Calculations on monoclinic Sn2GeSi3N8 (space group Pm, no. 6) (under biaxial strain of +2.25% in the (001) plane) with PBEsol yield a distance from germanium to the furthest atom in its first coordination sphere of 1.836 Å.

Calculations on orthorhombic TiVGe2 (space group Pmmm, no. 47) (at p = 3 GPa) with PBEsol yield a distance from germanium to the furthest atom in its first coordination sphere of 2.906 Å and a relative volume change of -2.025 %.

With PBE, we obtain for monoclinic ordered Sn0.5Ge0.5O2 (space group P2/c, no. 13) (under biaxial strain of +2% in the (001) plane) a distance from germanium to the furthest atom in its first coordination sphere of 1.990 Å and an out-of-plane strain normal to (001) of -1.509 %.

With PBEsol, we obtain for orthorhombic TaHf2NbGe4 (space group Pmmm, no. 47) (under biaxial strain of +1.2% in the (001) plane) a distance from germanium to the furthest atom in its first coordination sphere of 3.118 Å and an out-of-plane strain normal to (001) of -1.177 %.

Calculations on orthorhombic ordered Si0.5Ge0.5 (space group Pmma, no. 51) (+1.2% [001] uniaxial strain) with PBE yield a distance from germanium to the furthest atom in its first coordination sphere of 2.471 Å and an average Poisson strain of -0.301 %.

Calculations on monoclinic ordered Ge0.25Si0.75O2 (space group C2, no. 5) (under biaxial strain of -1% in the (001) plane) with PBE yield a distance from germanium to the furthest atom in its first coordination sphere of 1.755 Å and an out-of-plane strain normal to (001) of -0.032 %.

With PBEsol, we obtain for orthorhombic ordered NiGe0.5Si0.5 (space group Pmn21, no. 31) (-1% [010] uniaxial strain) a distance from germanium to the furthest atom in its first coordination sphere of 2.743 Å and an average Poisson strain of 0.337 %.

With PBEsol, we obtain for Ge3Si3N8 (space group Pm) (+0.75% biaxial strain in the (100) plane) a distance from germanium to the furthest atom in its first coordination sphere of 1.875 Å and an out-of-plane strain normal to (100) of -0.595 %.

With PBE, we obtain for Sn2Ge3Si3 (space group Cm) (+0.5% uniaxial strain along [100]) a distance from germanium to the furthest atom in its first coordination sphere of 2.673 Å and an average Poisson strain of -0.091 %.

With PBEsol, we obtain for monoclinic IrNi3Ge2Si2 (space group Pm, no. 6) (under biaxial strain of +2% in the (001) plane) a distance from germanium to the furthest atom in its first coordination sphere of 2.841 Å and an out-of-plane strain normal to (001) of -2.089 %.

Calculations on Ti2SiGe (space group Pmma) (-1% biaxial strain in the (010) plane) with r2SCAN yield a distance from germanium to the furthest atom in its first coordination sphere of 2.598 Å and an out-of-plane strain normal to (010) of 1.381 %.

With PBEsol, we obtain for orthorhombic NbSi3C2Ge2 (space group Amm2, no. 38) (at p = 2.5 GPa) a distance from germanium to the furthest atom in its first coordination sphere of 2.550 Å and a relative volume change of -1.949 %.

With PBE, we obtain for monoclinic ordered Sn0.4Ge0.6Te (space group Cm, no. 8) (under biaxial strain of +0.8% in the (001) plane) a distance from germanium to the furthest atom in its first coordination sphere of 3.374 Å and an out-of-plane strain normal to (001) of -0.724 %.

Calculations on orthorhombic FeNiGe2 (space group Pmc21, no. 26) with PBE yield a distance from germanium to the furthest atom in its first coordination sphere of 2.819 Å.